Computed values

antipolar Pbca HfO2 (211) slab in vacuum (5 cation layers), orientation given for a 10.0 × 5.2 × 5.0 Å bulk cell, each surface carrying 3 adsorbed HF per 89 Å² by one-shot HSE06 on r2SCAN+rVV10 orbitals and geometries (remark: not checked against measurements; sensitive to the arrangement of H; the k-mesh can miss a band edge) -> ionisation energy I (mean of top and bottom faces) 8.71 eV, electron affinity E_vac − E_C (avg. of both sides) 2.65 eV, calculated band-gap energy (counting any surface states) 6.06 eV
aqueous-phase scission of the titanium–oxygen bond in Ti(OH)2F-OTi(OH)3 (a molecular model for TiO2) by the F⁻ ion, 3 additional explicit water molecules, 1 M etchant, alternative to the lowest pathway found, incoming group binds to the metal first by r2SCAN-D4/SMD//B3LYP-D4 (remark: this method missed its lab check; the metal has fewer neighbors than in many solids, so may react far more easily than its film; the metal may hold too few waters; ωB97M-V's barriers on metals are below measured ones; forms with a further bridge, which can be much lower, were left out) -> Gibbs energy of activation at 25 °C taken as the largest increase from the reactants or any preceding minimum 51.2 kJ/mol